* Ga3NP2 (P3m1, #156), As atom occupying a N lattice site, 1 of 4 replaced: PBEsol ΔE_sub -0.80 eV
* ThTi2O6 (C2/c), Hf substituting for Ti, 1 in 8: r2SCAN+rVV10 (remark: doubtful: it includes the strain energy of another functional's geometry) ΔE_sub -0.72 eV
* SnSiC2 (P3m1, #156), Sb atom occupying a Si lattice site (site 1 of 2), 1 of 8 replaced: LDA (remark: doubtful: it includes the strain energy of another functional's geometry) ΔE_sub 3.27 eV
* SiGe (P3m1, #156), Al atom occupying a Si lattice site, 1 of 18 replaced: PBE (remark: doubtful) ΔE_sub 0.21 eV
* GeSi2 (P3m1, #156), Ga atom occupying a Si lattice site (next to 3 Ge and 1 Si), 1 of 16 replaced: PBE ΔE_sub 0.33 eV
* Si3CGe2 (Cm, #8), N atom occupying a C lattice site (site 1 of 2), 1 of 6 replaced: PET-MAD-S 1.6 (machine-learned potential) ΔE_sub -1.09 eV
* HfNi2Si2 (I4/mmm), Bi substituting for Si, 1 in 10: r2SCAN+rVV10 ΔE_sub 3.41 eV
* indium gallium nitride In5GaN6 (Pmm2, #25), O atom occupying a N lattice site (site 2 of 4), 1 of 12 replaced: SevenNet-0 (machine-learned potential) ΔE_sub -2.68 eV
* Cs2AgSbCl6 (cesium silver antimony chloride) (I4/mmm, #139), S atom occupying a Cl lattice site, 1 of 18 replaced: PBEsol ΔE_sub 1.79 eV
* TaNbC2 (R-3m), P substituting for C, 1 in 14: r2SCAN ΔE_sub 1.60 eV
* Ge3N4 (I-43d), C substituting for N, 1 in 16: PBEsol ΔE_sub 2.52 eV
* Tl3AsS3 (R3m, #160), Se atom occupying an As lattice site, 1 of 4 replaced: revPBE (remark: doubtful: it includes the strain energy of another functional's geometry) ΔE_sub 1.81 eV
* hafnium zirconium titanium nitride HfZr2Ti2N5 (Cm, #8), B atom occupying a N lattice site (next to 1 Hf, 1 Ti and 4 Zr), 1 of 15 replaced: r2SCAN+D3(BJ)-ATM (remark: doubtful: it includes the strain energy of another functional's geometry) ΔE_sub 2.72 eV
* half-Heusler yttrium platinum antimonide, Sc atom occupying an Y lattice site, 1 of 8 replaced: PBE ΔE_sub 0.24 eV
* SiSe2 (silicon diselenide) (C2/c, #15), P atom occupying a Se lattice site, 1 of 24 replaced: PBE+D3(BJ) ΔE_sub 1.62 eV
* Mg3VN3 (Cmcm), O substituting for N (5-fold site), 1 in 12: PBEsol ΔE_sub -2.40 eV